{"formula": "cesium potassium iodide CsK2I3", "sg": "#164", "xc": "GGA-PBEsol", "conduction-band effective mass [m_0]": 0.33}
{"formula": "Mg2SiSe4", "sg": "I-42m", "xc": "vdW-DF", "ΔHf [eV per atom]": -1.0}
{"formula": "ordered Cd0.25Hg0.75S0.25Se0.25Te0.5", "sg": "#8", "xc": "PET-MAD-S 1.6 (machine-learned potential)", "remark": "without LO-TO splitting", "top zone-centre optical mode [cm⁻¹]": 239}
{"formula": "C2BiO3", "sg": "#12", "case": "(100) biaxial strain, ε = -0.8%", "xc": "r²SCAN+D3(BJ)", "softest optical mode frequency at q = 0 (negative if unstable) [cm⁻¹]": 48.17}